crystal; space group; system; experiment; theory; remark; result
monoclinic HfO2; P21/c; C on O's site next to Mg on Hf's site; -; DFT-HSE06; "the host may rearrange around C_O–Mg_Hf(+4); C_O–Mg_Hf(+4) may not be converged"; "metastable transition level ε(+4/+3) measured from the VBM 3.40 eV; metastable transition level ε(+4/+3) measured down from the CBM 2.29 eV"
LaYCu2Si2; P-3m1; (10-12) surface, ending in Si over Cu; -; DFT-r2SCAN; -; surface energy γ 1.25 J/m2
wurtzite GaN; P63mc; substitutional Fe on the Ga site (Fe_Ga); GaN (P63mc): defect level below the conduction band = 0.5 eV (for Fe, acceptor-like trap, approximate); DFT-r2SCAN; -; transition level ε(0/−1) measured from the VBM 2.51 eV
La2NBr2F; Ibam; Br self-interstitial (Br_i), in the growth limit that most favours this defect; -; r2SCAN with HSE06 band edges; -; formation energy (EF = Eg/2) 4.08 eV
VCdNaO4 (0 1 0); Cmcm; terminated by 2 O, with Na beneath; -; DFT-r2SCAN; -; surface relaxation Δz of the outer O atoms (relative to the slab center, outward positive) -0.12 angstrom
CdGeN2 (1 1 0); Pna21; CdN-terminated, with Cd beneath; -; DFT-r2SCAN; -; "E − E_VBM of occupied surface states 0.69 eV; mean in-plane tensile surface stress 0.8 N/m"
tetragonal Sn₂O(SO₄) (tin(II) oxysulfate); No. 114; Nd-for-Sn substitution, Wyckoff position 8e (0.01, 0.16, 0.13), at the chemical potential limit most favorable to the defect; -; r2SCAN with HSE06 band edges; -; formation energy (EF = Eg/2) 1.86 eV
CaGeN2; I-42d; (100) surface, ending in N over half a plane of N and Ca2Ge2, from the bulk band edges; -; DFT-HSE06; -; ionization energy 5.41 eV